Computed values

D019 Fe₃Ga by DFT (PBE) → density 8.111 g/cm3, nearest-neighbor distance averaged over all atoms 2.506 angstrom, unit-cell edge length a 5.175 angstrom, lattice parameter c 4.189 angstrom, average Fe-site bond length (12 nearest neighbors) 2.574 angstrom